At the HSE06 with independent particles, at 589 nm level, tetragonal gadolinium orthovanadate in I4$_1$/a (wavelength: 589) shows a HSE06 refractive index at 589 nm (for photon energies below the direct gap) of 2.19 and a HSE06 birefringence at 589 nm (if below the direct band gap) of 0.108.